compound	space group	system	method	vacuum work function [eV]	experimental value
Fe<sub>2</sub>Ni<sub>9</sub>Sb(02-21) surface	P-3m1, #164	-	DFT-r2SCAN	4.88	-
L12 ScIr<sub>3</sub>(111) surface	Pm-3m, #221	-	DFT-r2SCAN	4.50	-
CaIn<sub>2</sub>(20-23) surface	P6<sub>3</sub>/mmc, #194	-	r2SCAN+rVV10	3.78	-
Ni4Pd5	Immm	(011) surface	r2SCAN+rVV10	4.77	-
ζ-Ti<sub>4</sub>N<sub>3</sub>(10-14) surface	-	-	DFT-r2SCAN	3.08	-
Ho<sub>2</sub>Ni<sub>2</sub>Al(001) surface	Immm, #71	spin polarization neglected	DFT-r2SCAN	2.42	-
PtInGe(100) surface	F-43m, #216	-	r2SCAN+rVV10	4.65	-
Pd<sub>8</sub>GaSn<sub>2</sub>(112) surface	P4/mmm, #123	-	DFT-r2SCAN	4.63	-
Hf<sub>2</sub>AuAl<sub>3</sub>(12-32) surface	R-3m, #166	-	r2SCAN+rVV10	4.14	-
HfVGe(110) surface	I4/mmm, #139	-	DFT-r2SCAN	4.07	-
In3Se	R-3m	(10-17) surface	r2SCAN+rVV10	3.99	-
Nb<sub>2</sub>PtTe<sub>6</sub>(001) surface	C2/m, #12	-	r2SCAN+D4	5.10	-
Ta3Sn	Pm-3n	(111) surface	DFT-r2SCAN	4.10	-
Ta<sub>6</sub>Ni<sub>7</sub>(10-14) surface	R-3m, #166	-	r2SCAN+rVV10	4.21	-
MgNi<sub>2</sub>Sn<sub>2</sub>(10-10) surface	P-3m1, #164	spin polarization neglected	DFT-r2SCAN	3.78	-
Tb<sub>5</sub>Tl<sub>3</sub>(001) surface	I4/mcm, #140	-	DFT-r2SCAN	3.35	-
Gd<sub>2</sub>Cu<sub>2</sub>As<sub>3</sub>O(10-2) surface	P2<sub>1</sub>/m, #11	-	DFT-r2SCAN	4.66	-
Pb<sub>4</sub>As<sub>3</sub>(0001) surface	R-3m, #166	-	r2SCAN+rVV10	4.21	-
BaMg<sub>11</sub>Au(111) surface	C2/m, #12	-	DFT-r2SCAN	3.35	-
LaNiSi<sub>2</sub>(001) surface	Cmcm, #63	spin polarization neglected	DFT-PBEsol	3.81	-
fcc La(100) surface	Fm-3m, #225	-	DFT-r2SCAN	2.71	La (α, hexagonal, P63/mmc): work function = 3.5 eV
WRu<sub>3</sub>(20-21) surface	P6<sub>3</sub>/mmc, #194	-	DFT-r2SCAN	4.83	-
Nb4CrSi3	I4/mcm	(210) surface, no spin	DFT-PBEsol	4.33	-
Nb<sub>5</sub>Ga<sub>3</sub>(411) surface	I4/mcm, #140	-	DFT-r2SCAN	4.15	-
Pd5In3	Pbam	(201) surface	DFT-r2SCAN	4.58	-
YMoC<sub>2</sub>(102) surface	Pnma, #62	-	DFT-PBEsol	3.43	-
Hf<sub>3</sub>Ir(110) surface	I-42m, #121	-	DFT-r2SCAN	3.74	-
Mn<sub>4</sub>Fe<sub>3</sub>Al(114) surface	Immm, #71	-	DFT-r2SCAN	4.53	-
Ge<sub>5</sub>Te<sub>6</sub>(0001) surface	R-3m, #166	-	DFT-r2SCAN	4.94	-
ScHfN<sub>2</sub>(100) surface	I4<sub>1</sub>/amd, #141	-	DFT-r2SCAN	1.82	-
Th<sub>3</sub>Cd<sub>2</sub>C(110) surface	P4<sub>1</sub>32, #213	-	DFT-r2SCAN	3.26	-
ThCo2Ga3	P6/mmm	(11-21) surface	DFT-r2SCAN	3.73	-